Computed values

crystal & space group & functional & largest spin moment within a sphere [μB] \\
\hline
AlFe3Zr2 & R-3m & r2SCAN & 2.42 \\